Calculated properties

compound & symmetry & system & theory & remark & result \\
\hline
(110) surface of silicon with every outermost atom terminated by a single hydrogen atom & - & etch step (*Si)(*SiH)SiF2 + HF(g) → (*Si)SiF3 + *SiH2 (HF breaking the Si-Si chain bond; once the site has reacted with 1 HF), 1.25 nm² surface cell & r²SCAN+rVV10 & its k-points omit Γ, so the gap may be too wide & slab valence band maximum (VBM) including surface states, relative to vacuum, before reaction -5.50 eV; vacuum-aligned LUMO level of the starting slab -3.45 eV \\
the Σ13 (31-40)[0001] symmetric tilt grain boundary in hcp Zr & - & - & r2SCAN & not checked against measurements; r2SCAN puts another bulk phase lower; may depend on the cell's size; the boundary is a wide layer & work of separation relative to the crystal's relaxed free surfaces 3.12 J m-2 \\
gas-phase reaction Ir(acac)(cod) → Ir(cod) + acac & - & acac: acetylacetonato, cod: 1,5-cyclooctadiene & r²SCAN-D4//PBE0-D3(BJ) & not checked against measurements & ΔH$_{diss}$(298 K) of the bond 491.1 kJ mol⁻¹ \\
α-quartz SiO$_{2}$ & - & O self-interstitial (O$_{\mathrm{i}}$), spin magnetic moments of 0 and 1 μB in charge states 0 and -1, respectively & HISS & a lower electronic state was found; one vibration describes it poorly; from an extrapolated curve; such barriers missed their lab check, and real ones can be far lower & classical electron capture barrier at charge 0 from the configuration coordinate diagram 0.29 eV; Marcus electron-capture barrier, q = 0 0.09 eV; Marcus activation energy for hole capture by the defect in charge state -1 0.01 eV \\
4H-SiC & P63mc & Zr on C's site, 4H polytype, quasi-cubic (k) C site, charge +2, Zr relaxed off the site, no free-carrier scattering, 1e20 defects/cm³, averaged over directions & r²SCAN + T-matrix and Boltzmann transport & this method missed its lab check on dopants that give free carriers; the defect's scattering is probably a little low & relative reduction in κ$_{ph}$ (300 K) 74 %; additional thermal resistivity at 300 K 6.6 m K/kW \\
am-InGaZnO$_{4}$ & - & In atom (bonded to 6 O; to 5 O without the defect; 3.87 Å from the defect) at an O vacancy (charge +2; the missing O was bonded to 1 In, 2 Ga and 1 Zn; nearest metals In at 2.3 Å, Zn at 2.3 Å, Ga at 2.4 Å, Ga at 2.7 Å and Ga at 2.9 Å) & r2SCAN & not checked against measurements; a learned potential made the glass; includes a lasting rearrangement of the glass; without the cell's charged background, about 0.2 eV higher per unit of positive charge; with the core hole its sign may differ & initial-state chemical shift of the In 1s binding energy from its mean in the defect-free film -0.45 eV; initial-state chemical shift of the In 1s XPS binding energy from the same atom's defect-free value -0.06 eV \\
an isolated pair of neutral Al and Hg atoms & - & lowest electronic state found, spin-unrestricted & scalar-relativistic r²SCAN & - & S² expectation value at an internuclear distance of 0.25 Å 0.76; S² expectation value at an internuclear distance of 0.3 Å 0.75; S² expectation value at an internuclear distance of 0.35 Å 0.75; S² expectation value at an internuclear distance of 0.4 Å 0.76; S² expectation value at an internuclear distance of 0.45 Å 0.76; S² expectation value at an internuclear distance of 0.5 Å 0.76 \\
cyclic adsorbate cyclo[C(CH$_{2}$CH$_{3}$)(O)CHCCHCH] on an Ir(211) slab & - & - & rev-vdW-DF2 & this method missed its lab check & formation energy referenced to gas-phase CH$_{4}$, H$_{2}$O and H$_{2}$ 5.97 eV \\
W-site Ta in free-standing 2H-WSe$_{2}$ single layer & - & - & r²SCAN+rVV10 & - & stable charge state at midgap Fermi level -1 e \\
outward diffusion of H at the Al-terminated γ-TiAl(110) surface & - & indices of the four-atom cell, 1.5 H atoms/nm², from its most stable site 2.15 to 4.3 Å deep to that up to 2.15 Å deep, no tunneling & RPBE + harmonic transition-state theory on rescaled rev-vdW-DF2 geometries and vibrations & not checked against measurements & log₁₀(k/s⁻¹) at 200 °C 11.6; log₁₀(k/s⁻¹) at 300 °C 11.9; log₁₀(k/s⁻¹) at 400 °C 12.1 \\
a-Si$_{3}$N$_{4}$ slab terminated by NH$_{2}$ (4.3 nm⁻²) and NH (4.3 nm⁻²) & - & reaction SiMe2Cl2 → SiC2H6Cl* + Cl* (SiMe2Cl2 = dichlorodimethylsilane), 1.16 nm² periodic slab, gas held at 10 Pa & transition-state theory on HSE06-D3(BJ)//r²SCAN+rVV10 & r2SCAN+rVV10 missed its lab check on sticking probabilities; its edge-sharing tetrahedra may be unusually reactive; one patch of a glass that a learned potential made; the slab has a lower form; with estimated vibrations & lg(k/s⁻¹) for the reaction starting from the adsorbed state, 250 °C 4.0 \\
gas-phase reaction ScH3 → ScH2 + H & - & - & ωB97M(2)//PBE0-D3(BJ) & not checked against measurements & ΔH$_{diss}$(298 K) of the bond 291.4 kJ mol⁻¹ \\
CH$_{2}$CC* dissociation to CHCC* + H* at the (110) surface of tungsten & - & - & optB88-vdW//rev-vdW-DF2 & not checked against measurements & reaction energy with each species adsorbed separately -0.18 eV \\
amorphous mixed oxide of indium, gallium and zinc in the atomic proportions 2:1:1 & - & O atom (bonded to 2 In and 1 Ga; 2.72 Å from the defect) at an O vacancy holding one H (charge -1; as H on metal; the missing O was bonded to 1 In and 2 Ga; nearest metals Ga at 1.9 Å, In at 2.0 Å, Ga at 2.7 Å, Zn at 3.1 Å and Zn at 3.3 Å) & HSE06 on r²SCAN geometries & such values missed their lab check; a learned potential made the glass; it may ionize in a larger cell; metals trap two of the electrons, and in HSE06 such forms are almost never as stable as charge +1 & ¹⁷O quadrupole coupling constant (C_Q) -4.26 MHz \\
Rh & Fm$\bar{3}$m & Nb solute substituting for Rh at the edge dislocation with Burgers vector 1/2⟨110⟩, Burgers vector b = 1/2⟨110⟩, ξ = ⟨112⟩, glide on (111), linear defect density of 1 per 9.3 Å & PBEsol & - & shortest bond length of Nb at the dislocation core 2.63 Å; Loewdin partial charge of the niobium atom at the dislocation core 0.27 e; distance of the lowest-energy site from the dislocation core centre 4.3 Å; ΔV/V (Voronoi) of its most favorable site in the clean core 4.8 % \\
bixbyite (Ia-3) In$_{2}$O$_{3}$ with a hydroxylated (111) face carrying bridging OH at an areal density of 3.4 nm⁻² & - & C atom (in C2H5S; bonded to 3 H and C) of the adsorbed product of the step OH* + EtSH → SEt* + H2O, adsorbed at a surface density of 0.56 × 10¹⁴ per cm² & PBEsol ΔSCF on r²SCAN+rVV10 geometries & its lab check passed, but had no case like this; the product may have lower forms & C 1s binding energy (referenced to the vacuum level of the adsorbate-free surface, calibrated to one measured line) 289.18 eV \\